Within PBEsol + harmonic transition-state theory on rescaled r²SCAN geometries and vibrations, chlorine diffusing interstitially in tantalum(III) nitride [P-62m] (at rest Cl takes a site of N and pushes that atom out, in the fastest direction, nearly isotropic) (remark: not checked against measurements; the small cell strains the interstitial, raising its energy; the small cell strains the saddle, raising its energy; one saddle of the network is mostly a move of host atoms, with an assumed prefactor; a lower path may have been missed; most of the impurity would be trapped at vacancies, so a measured diffusivity would be lower) is found to have a log10 diffusivity (m²/s, T = 100 °C) of -58.3, a log10 diffusivity (m²/s, T = 400 °C) of -35.2, a log10 diffusivity (m²/s, T = 800 °C) of -24.5, a diffusion activation energy Q (from the slope of the Arrhenius plot at 400 °C) of 3.84 eV and a log₁₀[D₀/(m² s⁻¹)] at 400 °C of -6.5.
Within RPBE + harmonic transition-state theory on rescaled r²SCAN geometries and vibrations, hydrogen diffusing interstitially in wolfram [Im-3m] (quantum tunnelling not included) (remark: the same calculation in r2SCAN missed its lab check on activation energies) is found to have a log10 diffusivity (m²/s, T = 100 °C) of -9.4, a log10 diffusivity (m²/s, T = 400 °C) of -8.2, a log10 diffusivity (m²/s, T = 800 °C) of -7.6, a diffusion activation energy Q (from the slope of the Arrhenius plot at 400 °C) of 0.20 eV and a log₁₀[D₀/(m² s⁻¹)] at 400 °C of -6.7.
Within r²SCAN+rVV10 + harmonic transition-state theory on rescaled r²SCAN geometries and vibrations, Br migration by the interstitial mechanism in Ru [P63/mmc] (in the fastest direction, within the (001) plane) (remark: not checked against measurements; the small cell strains the interstitial, raising its energy; the small cell strains the saddle, raising its energy; most of the impurity would be trapped at vacancies, so a measured diffusivity would be lower) is found to have a log10 diffusivity (m²/s, T = 100 °C) of -15.1, a log10 diffusivity (m²/s, T = 400 °C) of -11.3, a log10 diffusivity (m²/s, T = 800 °C) of -9.5, a diffusion activation energy Q (from the slope of the Arrhenius plot at 400 °C) of 0.64 eV and a log₁₀[D₀/(m² s⁻¹)] at 400 °C of -6.5.
Within RPBE + harmonic transition-state theory on rescaled r²SCAN geometries and vibrations, P migration by the interstitial mechanism in CuAl2 [I4/mcm] (in the slowest direction, within the (001) plane) (remark: not checked against measurements; most of the impurity would be trapped at vacancies, so a measured diffusivity would be lower) is found to have a log10 diffusivity (m²/s, T = 100 °C) of -22.8, a log10 diffusivity (m²/s, T = 400 °C) of -15.2, a log10 diffusivity (m²/s, T = 800 °C) of -11.8, a diffusion activation energy Q (from the slope of the Arrhenius plot at 400 °C) of 1.25 eV and a log₁₀[D₀/(m² s⁻¹)] at 400 °C of -5.9.
Oxygen diffusing interstitially in trinickel aluminide [Pm-3m] was studied in r²SCAN + harmonic transition-state theory (remark: not checked against measurements; run without spin, though r2SCAN would give the crystal moments), where its log10 diffusivity (m²/s, T = 100 °C) equals -18.2, its log10 diffusivity (m²/s, T = 400 °C) equals -13.0, its log10 diffusivity (m²/s, T = 800 °C) equals -10.5, its diffusion activation energy Q (from the slope of the Arrhenius plot at 400 °C) equals 0.87 eV and its log₁₀[D₀/(m² s⁻¹)] at 400 °C equals -6.4.
C migration by the interstitial mechanism in OsAl [Pm-3m] was studied in PBEsol + harmonic transition-state theory on rescaled r²SCAN geometries and vibrations (remark: not checked against measurements), where its log10 diffusivity (m²/s, T = 100 °C) equals -30.4, its log10 diffusivity (m²/s, T = 400 °C) equals -19.7, its log10 diffusivity (m²/s, T = 800 °C) equals -14.7, its diffusion activation energy Q (from the slope of the Arrhenius plot at 400 °C) equals 1.78 eV and its log₁₀[D₀/(m² s⁻¹)] at 400 °C equals -6.4.
one hydrogen atom introduced into the amorphous Ti35Si22N43 structure (ensemble average over cells, tunneling effects ignored) was studied in RPBE + harmonic transition-state theory on rescaled r²SCAN geometries and vibrations (remark: not checked against measurements; for H in metallic glasses such barriers are mostly above the measured ones; a learned potential made the glass; may be off by several orders of magnitude), where its base-10 logarithm of the diffusivity in m²/s at 25 °C equals -28.2, its base-10 logarithm of the diffusivity in m²/s at 100 °C equals -23.7 and its base-10 logarithm of the diffusivity in m²/s at 400 °C equals -15.9.
Within PBEsol + harmonic transition-state theory on rescaled r²SCAN geometries and vibrations, hydrogen diffusing interstitially in titanium monosilicide [Pnma] (over-barrier hopping only, D_min direction [001]) (remark: not checked against measurements) is found to have a log10 diffusivity (m²/s, T = 100 °C) of -18.1, a log10 diffusivity (m²/s, T = 400 °C) of -12.7, a log10 diffusivity (m²/s, T = 800 °C) of -10.2, a diffusion activation energy Q (from the slope of the Arrhenius plot at 400 °C) of 0.90 eV and a log₁₀[D₀/(m² s⁻¹)] at 400 °C of -5.9.
Within PBEsol + harmonic transition-state theory on rescaled r²SCAN geometries and vibrations, O migration by the interstitial mechanism in Ta2N [P-31m] (in the fastest direction, within the (001) plane) (remark: not checked against measurements) is found to have a log10 diffusivity (m²/s, T = 100 °C) of -25.9, a log10 diffusivity (m²/s, T = 400 °C) of -17.2, a log10 diffusivity (m²/s, T = 800 °C) of -13.2, a diffusion activation energy Q (from the slope of the Arrhenius plot at 400 °C) of 1.44 eV and a log₁₀[D₀/(m² s⁻¹)] at 400 °C of -6.4.
Within RPBE + harmonic transition-state theory on rescaled r²SCAN geometries and vibrations, carbon diffusing interstitially in iridium [Fm-3m] (remark: the same calculation in r2SCAN missed its lab check on diffusivities) is found to have a log10 diffusivity (m²/s, T = 100 °C) of -26.5, a log10 diffusivity (m²/s, T = 400 °C) of -17.4, a log10 diffusivity (m²/s, T = 800 °C) of -13.2, a diffusion activation energy Q (from the slope of the Arrhenius plot at 400 °C) of 1.51 eV and a log₁₀[D₀/(m² s⁻¹)] at 400 °C of -6.2.
Hydrogen diffusing interstitially in ditantalum carbide [P-3m1] (over-barrier hopping only, D_min direction [001]) was studied in r²SCAN + harmonic transition-state theory (remark: not checked against measurements), where its log10 diffusivity (m²/s, T = 100 °C) equals -44.2, its log10 diffusivity (m²/s, T = 400 °C) equals -26.8, its log10 diffusivity (m²/s, T = 800 °C) equals -18.8, its diffusion activation energy Q (from the slope of the Arrhenius plot at 400 °C) equals 2.89 eV and its log₁₀[D₀/(m² s⁻¹)] at 400 °C equals -5.2.
Fluorine diffusing interstitially in Mo3Al intermetallic [Pm-3n] was studied in PBEsol + harmonic transition-state theory on rescaled r²SCAN geometries and vibrations (remark: not checked against measurements), where its log10 diffusivity (m²/s, T = 100 °C) equals -10.0, its log10 diffusivity (m²/s, T = 400 °C) equals -8.6, its log10 diffusivity (m²/s, T = 800 °C) equals -8.0, its diffusion activation energy Q (from the slope of the Arrhenius plot at 400 °C) equals 0.23 eV and its log₁₀[D₀/(m² s⁻¹)] at 400 °C equals -6.9.
Within PBEsol + harmonic transition-state theory on rescaled r²SCAN geometries and vibrations, hydrogen diffusing interstitially in hafnium(III) nitride [Fm-3m] (quantum tunnelling not included) (remark: not checked against measurements) is found to have a log10 diffusivity (m²/s, T = 100 °C) of -25.8, a log10 diffusivity (m²/s, T = 400 °C) of -16.9, a log10 diffusivity (m²/s, T = 800 °C) of -12.8, a diffusion activation energy Q (from the slope of the Arrhenius plot at 400 °C) of 1.48 eV and a log₁₀[D₀/(m² s⁻¹)] at 400 °C of -5.8.
Oxygen diffusing interstitially in metallic silver [Fm-3m] was studied in r²SCAN+rVV10 + harmonic transition-state theory on rescaled r²SCAN geometries and vibrations (remark: the same calculation in r2SCAN missed its lab check on diffusivities), where its log10 diffusivity (m²/s, T = 100 °C) equals -13.6, its log10 diffusivity (m²/s, T = 400 °C) equals -10.4, its log10 diffusivity (m²/s, T = 800 °C) equals -8.9, its diffusion activation energy Q (from the slope of the Arrhenius plot at 400 °C) equals 0.54 eV and its log₁₀[D₀/(m² s⁻¹)] at 400 °C equals -6.3.
Chlorine diffusing interstitially in elemental rhodium [Fm-3m] was studied in RPBE + harmonic transition-state theory on rescaled r²SCAN geometries and vibrations (remark: not checked against measurements; the small cell strains the interstitial, raising its energy; the small cell strains the saddle, raising its energy; most of the impurity would be trapped at vacancies, so a measured diffusivity would be lower), where its log10 diffusivity (m²/s, T = 100 °C) equals -23.2, its log10 diffusivity (m²/s, T = 400 °C) equals -15.6, its log10 diffusivity (m²/s, T = 800 °C) equals -12.1, its diffusion activation energy Q (from the slope of the Arrhenius plot at 400 °C) equals 1.26 eV and its log₁₀[D₀/(m² s⁻¹)] at 400 °C equals -6.2.
Within PBEsol + harmonic transition-state theory on rescaled r²SCAN geometries and vibrations, C migration by the interstitial mechanism in Ni2Al3 [P-3m1] (in the slowest direction, along [001]) (remark: not checked against measurements) is found to have a log10 diffusivity (m²/s, T = 100 °C) of -17.1, a log10 diffusivity (m²/s, T = 400 °C) of -12.2, a log10 diffusivity (m²/s, T = 800 °C) of -9.9, a diffusion activation energy Q (from the slope of the Arrhenius plot at 400 °C) of 0.82 eV and a log₁₀[D₀/(m² s⁻¹)] at 400 °C of -6.0.
Oxygen diffusing interstitially in IrAl intermetallic [Pm-3m] was studied in PBEsol + harmonic transition-state theory on rescaled r²SCAN geometries and vibrations (remark: not checked against measurements; the real crystal is probably full of vacancies, unlike this ideal one; most of the impurity would be trapped at vacancies, so a measured diffusivity would be lower), where its log10 diffusivity (m²/s, T = 100 °C) equals -10.6, its log10 diffusivity (m²/s, T = 400 °C) equals -8.9, its log10 diffusivity (m²/s, T = 800 °C) equals -8.1, its diffusion activation energy Q (from the slope of the Arrhenius plot at 400 °C) equals 0.27 eV and its log₁₀[D₀/(m² s⁻¹)] at 400 °C equals -6.9.
Within PBEsol + harmonic transition-state theory on rescaled r²SCAN geometries and vibrations, fluorine diffusing interstitially in Ru2Al3 intermetallic [I4/mmm] (easiest diffusion direction, lying in (001)) (remark: not checked against measurements; the barrier differs much at the rougher settings that chose the path; most of the impurity would be trapped at vacancies, so a measured diffusivity would be lower) is found to have a log10 diffusivity (m²/s, T = 100 °C) of -15.1, a log10 diffusivity (m²/s, T = 400 °C) of -11.7, a log10 diffusivity (m²/s, T = 800 °C) of -10.1, a diffusion activation energy Q (from the slope of the Arrhenius plot at 400 °C) of 0.57 eV and a log₁₀[D₀/(m² s⁻¹)] at 400 °C of -7.4.
Nitrogen diffusing interstitially in scandium trialuminide [Pm-3m] was studied in r²SCAN + harmonic transition-state theory (remark: not checked against measurements), where its log10 diffusivity (m²/s, T = 100 °C) equals -21.0, its log10 diffusivity (m²/s, T = 400 °C) equals -14.5, its log10 diffusivity (m²/s, T = 800 °C) equals -11.5, its diffusion activation energy Q (from the slope of the Arrhenius plot at 400 °C) equals 1.08 eV and its log₁₀[D₀/(m² s⁻¹)] at 400 °C equals -6.4.
Within RPBE + harmonic transition-state theory on rescaled r²SCAN geometries and vibrations, Cl migration by the interstitial mechanism in Cu [Fm-3m] (remark: not checked against measurements; the small cell strains the interstitial, raising its energy; the small cell strains the saddle, raising its energy; most of the impurity would be trapped at vacancies, so a measured diffusivity would be lower) is found to have a log10 diffusivity (m²/s, T = 100 °C) of -9.3, a log10 diffusivity (m²/s, T = 400 °C) of -8.1, a log10 diffusivity (m²/s, T = 800 °C) of -7.5, a diffusion activation energy Q (from the slope of the Arrhenius plot at 400 °C) of 0.21 eV and a log₁₀[D₀/(m² s⁻¹)] at 400 °C of -6.5.
Within r²SCAN+rVV10 + harmonic transition-state theory on rescaled r²SCAN geometries and vibrations, oxygen diffusing interstitially in dititanium nitride [P4_2/mnm] (slowest axis, ∥ (001) plane) (remark: not checked against measurements; one saddle of the network is mostly a move of host atoms, with an assumed prefactor) is found to have a log10 diffusivity (m²/s, T = 100 °C) of -47.8, a log10 diffusivity (m²/s, T = 400 °C) of -29.3, a log10 diffusivity (m²/s, T = 800 °C) of -20.7, a diffusion activation energy Q (from the slope of the Arrhenius plot at 400 °C) of 3.07 eV and a log₁₀[D₀/(m² s⁻¹)] at 400 °C of -6.3.
Within r²SCAN+rVV10 + harmonic transition-state theory on rescaled r²SCAN geometries and vibrations, fluorine diffusing interstitially in titanium monoaluminide [P4/mmm] (along the [001] axis of maximum diffusivity) (remark: not checked against measurements; run without spin, though r2SCAN would give the crystal moments) is found to have a log10 diffusivity (m²/s, T = 100 °C) of -15.6, a log10 diffusivity (m²/s, T = 400 °C) of -11.3, a log10 diffusivity (m²/s, T = 800 °C) of -9.3, a diffusion activation energy Q (from the slope of the Arrhenius plot at 400 °C) of 0.71 eV and a log₁₀[D₀/(m² s⁻¹)] at 400 °C of -6.0.
Hydrogen diffusing interstitially in zirconium disilicide [Cmcm] (without tunneling correction, fastest diffusion direction [100]) was studied in PBEsol + harmonic transition-state theory on rescaled r²SCAN geometries and vibrations (remark: not checked against measurements; most of the impurity would be trapped at vacancies, so a measured diffusivity would be lower), where its log10 diffusivity (m²/s, T = 100 °C) equals -9.3, its log10 diffusivity (m²/s, T = 400 °C) equals -7.8, its log10 diffusivity (m²/s, T = 800 °C) equals -7.2, its diffusion activation energy Q (from the slope of the Arrhenius plot at 400 °C) equals 0.25 eV and its log₁₀[D₀/(m² s⁻¹)] at 400 °C equals -6.0.
Within PBEsol + harmonic transition-state theory on rescaled r²SCAN geometries and vibrations, F migration by the interstitial mechanism in TiAl3 [I4/mmm] (in the fastest direction, within the (001) plane) (remark: not checked against measurements) is found to have a log10 diffusivity (m²/s, T = 100 °C) of -9.5, a log10 diffusivity (m²/s, T = 400 °C) of -8.3, a log10 diffusivity (m²/s, T = 800 °C) of -7.8, a diffusion activation energy Q (from the slope of the Arrhenius plot at 400 °C) of 0.20 eV and a log₁₀[D₀/(m² s⁻¹)] at 400 °C of -6.9.
O migration by the interstitial mechanism in Pd [Fm-3m] was studied in PBEsol + harmonic transition-state theory on rescaled r²SCAN geometries and vibrations (remark: the same calculation in r2SCAN missed its lab check on diffusivities; run without spin, though r2SCAN would give the crystal moments), where its log10 diffusivity (m²/s, T = 100 °C) equals -17.4, its log10 diffusivity (m²/s, T = 400 °C) equals -12.5, its log10 diffusivity (m²/s, T = 800 °C) equals -10.2, its diffusion activation energy Q (from the slope of the Arrhenius plot at 400 °C) equals 0.83 eV and its log₁₀[D₀/(m² s⁻¹)] at 400 °C equals -6.3.
Hydrogen diffusing interstitially in ruthenium monosilicide [Pm-3m] (quantum tunnelling not included) was studied in r²SCAN+rVV10 + harmonic transition-state theory on rescaled r²SCAN geometries and vibrations (remark: not checked against measurements; rough, as the barrier is comparable to kT; most of the impurity would be trapped at vacancies, so a measured diffusivity would be lower), where its log10 diffusivity (m²/s, T = 100 °C) equals -8.5, its log10 diffusivity (m²/s, T = 400 °C) equals -7.7, its log10 diffusivity (m²/s, T = 800 °C) equals -7.4, its diffusion activation energy Q (from the slope of the Arrhenius plot at 400 °C) equals 0.13 eV and its log₁₀[D₀/(m² s⁻¹)] at 400 °C equals -6.7.
F migration by the interstitial mechanism in Ti [P63/mmc] (in the slowest direction, nearly isotropic) was studied in PBEsol + harmonic transition-state theory on rescaled r²SCAN geometries and vibrations (remark: not checked against measurements), where its log10 diffusivity (m²/s, T = 100 °C) equals -25.0, its log10 diffusivity (m²/s, T = 400 °C) equals -16.5, its log10 diffusivity (m²/s, T = 800 °C) equals -12.6, its diffusion activation energy Q (from the slope of the Arrhenius plot at 400 °C) equals 1.41 eV and its log₁₀[D₀/(m² s⁻¹)] at 400 °C equals -6.0.
Within RPBE + harmonic transition-state theory on rescaled r²SCAN geometries and vibrations, boron diffusing interstitially in titanium disilicide [Fddd] (shortest axis a, longest axis c, along the direction of highest diffusivity, [010]) (remark: not checked against measurements) is found to have a log10 diffusivity (m²/s, T = 100 °C) of -27.4, a log10 diffusivity (m²/s, T = 400 °C) of -17.8, a log10 diffusivity (m²/s, T = 800 °C) of -13.4, a diffusion activation energy Q (from the slope of the Arrhenius plot at 400 °C) of 1.60 eV and a log₁₀[D₀/(m² s⁻¹)] at 400 °C of -5.8.
Carbon diffusing interstitially in iridium monosilicide [Pnma] (slowest axis ∥ [010]) was studied in PBEsol + harmonic transition-state theory on rescaled r²SCAN geometries and vibrations (remark: not checked against measurements), where its log10 diffusivity (m²/s, T = 100 °C) equals -26.1, its log10 diffusivity (m²/s, T = 400 °C) equals -17.3, its log10 diffusivity (m²/s, T = 800 °C) equals -13.2, its diffusion activation energy Q (from the slope of the Arrhenius plot at 400 °C) equals 1.46 eV and its log₁₀[D₀/(m² s⁻¹)] at 400 °C equals -6.3.
Within r²SCAN+rVV10 + harmonic transition-state theory on rescaled r²SCAN geometries and vibrations, oxygen diffusing interstitially in cobalt monoaluminide [Pm-3m] (remark: not checked against measurements; run without spin, though r2SCAN would give the crystal moments; the barrier differs much at the rougher settings that chose the path; most of the impurity would be trapped at vacancies, so a measured diffusivity would be lower) is found to have a log10 diffusivity (m²/s, T = 100 °C) of -13.6, a log10 diffusivity (m²/s, T = 400 °C) of -10.8, a log10 diffusivity (m²/s, T = 800 °C) of -9.5, a diffusion activation energy Q (from the slope of the Arrhenius plot at 400 °C) of 0.46 eV and a log₁₀[D₀/(m² s⁻¹)] at 400 °C of -7.3.